First-principles data

r2SCAN run on Rb2In2SnO6 (C2/m) finished: volume = 16.4 Å^3/atom
r2SCAN+rVV10 run on K₂Y₂PuS₆ (C2/m) finished: nearest-neighbour bond length d(Pu–S) = 2.69 angstrom, nearest-neighbour bond length d(Y–S) = 2.73 angstrom, nearest-neighbour bond length d(K–S) = 3.19 angstrom
r2SCAN+rVV10 run on RbHgSe (Pmm2) finished: theoretical minimum direct energy gap = 2.05 eV, theoretical Eg^SOC = 1.60 eV
r2SCAN+rVV10 run on SrPb₂USe₆ (R3) finished: nearest-neighbour bond length d(U–Se) = 2.68 angstrom, nearest-neighbour bond length d(Pb–Se) = 2.97 angstrom, nearest-neighbour bond length d(Sr–Se) = 3.02 angstrom